DFT results

Task: estimate the PET-OMAD-S+D3(BJ) (machine-learned potential) result for In4GeP2Te (space group I-42m).
Answer: lowest zone-centre optic mode frequency (negative when imaginary) 43.25 cm-1

Q: What does SevenNet-0 (machine-learned potential) give for BaLuFe2O5 (space group No. 123)?
A: The lowest zone-centre optic mode frequency (negative when imaginary) is -229.2 cm-1.

Q: What does PET-OMat-S (machine-learned potential) give for Rh5Fe (space group No. 123) (remark: not the ground state)?
A: The lowest zone-centre optic mode frequency (negative when imaginary) is 93.93 cm-1.

Q: What does PET-OMat-S (machine-learned potential) give for ScNbZn4 (space group No. 216)?
A: The lowest zone-centre optic mode frequency (negative when imaginary) is 91.20 cm-1.